First-principles data

[DFT (r2SCAN)] La3Ni2In3 in P-62m: enthalpy of formation = -0.48 eV per atom